Calculations on a neutral Ga antisite on the Sc site in Ga$_2$Pt$_2$ScTa (Pmc2$_1$, #26) (24-atom cell, μ$_i$ = μ$_i$(pure element)) with PET-OMAD-S (machine-learned potential) yield a formation enthalpy of 2.43 eV. With LAK, we obtain for a neutral Ge monovacancy in GeSSeSn (R3m, #160) (28-atom cell, μ$_i$ = μ$_i$(pure element)) (remark: doubtful: it includes the strain energy of another functional's geometry) a formation enthalpy of -0.68 eV.